compound	symmetry	theory	remark	energy relative to the composition-weighted average of V$_{5}$Mo and Ti$_{5}$Mo in their Cmmm forms [meV per atom]
Ti$_{4}$VMo	Amm2, no. 38	HSE06	doubtful: the cell and its end members may not have kept one structure	90.44